Calculated properties

Sr5CaO6 (space group C2/m, monoclinic) was studied in r2SCAN for the defects, against the other code's G0W0 band edges, where its p-type doping limit above G0W0's valence-band top equals 0.78 eV and its n-type doping limit below G0W0's conduction-band bottom equals 0.08 eV.
Cu2GaBO4 (space group I-4, tetragonal) was studied in HSEsol, where its energy of formation equals -1.53 eV/atom.